Simulation summary

Cl-for-Ni substitution at the Σ7 (321)[-111] STGB of CsCl-type NiAl, substitutional solute on the Ni sublattice at the boundary plane, 0.92 nm²/solute
functional: r²SCAN
remark: not checked against measurements; the solute relaxes over 1 Å off that site
segregation energy relative to a substitutional site in bulk NiAl (negative = favorable segregation): -1.32 eV